{"compound": "Y3NpPu2N6", "space_group": "C2/m", "method": "r²SCAN", "total magnetic moment per atom [μB/atom]": 0.00}
{"compound": "Cr4Mn2Ga3C3", "space_group": "C2/c, no. 15", "method": "r²SCAN", "total magnetic moment per atom [μB/atom]": 0.00}